DFT results

Formula  Symmetry  Theory  Superconducting critical temperature T_c (anisotropic Migdal–Eliashberg) [K]  measured
tetragonal GeAs  -  anisotropic Eliashberg theory in PBEsol  1.0  -
ThAu2Pb  Fm-3m  anisotropic Eliashberg theory in PBEsol  0.1  -
LuHfW3Re  R3m  anisotropic Eliashberg theory in PBEsol  0.0  -
CuTiS2  P63mc  anisotropic Eliashberg theory in PBEsol  5.1  -
Rb2Au3Te3  P-62m  anisotropic Eliashberg theory in PBEsol  0.0  -
SrBiSb  P21/m  anisotropic Eliashberg theory in PBEsol  1.1  -
ScNb2Ru3  P-3m1  anisotropic Eliashberg theory in PBEsol  3.4  -
CaRhSn2  Cmcm  anisotropic Eliashberg theory in PBEsol  0.0  -
BaPdPbBi  Cmcm  anisotropic Eliashberg theory in PBEsol  1.8  -
TaNb2C3  P63/mmc  anisotropic Eliashberg theory in PBEsol  9.8  -
KPtTl  Pnma  anisotropic Eliashberg theory in PBEsol  0.0  -
cubic NbC  -  anisotropic Eliashberg theory in PBEsol  11.7  superconducting temperature 10.1 K (NaCl type)
La2CuSi3  P-6m2  anisotropic Eliashberg theory in PBEsol  1.2  -
Li2CaGe2  R-3m  anisotropic Eliashberg theory in PBEsol  0.0  -
Ba2N  R-3m  anisotropic Eliashberg theory in PBEsol  1.9  -
Ti2TaO  R-3m  anisotropic Eliashberg theory in PBEsol  1.3  -